DFT results

Task: estimate the LDA result for rhombohedral NiGeSb (space group R-3m, No. 166) (constrained to the NiSnSb lattice).
Answer: calculated E_gap 0.00 eV

Q: What does r²SCAN give for hexagonal Y3AgZn3Si2 (space group P-62m, No. 189)?
A: The calculated E_gap is 0.00 eV.

Q: What does HSE06 give for BaCaZn2Pb2 (space group P-3m1)?
A: The compression modulus is 35 GPa.

Task: estimate the r²SCAN result for cubic LiHfIrGe (space group F-43m, No. 216).
Answer: hole effective mass mh* harmonically averaged over directions 0.615 m0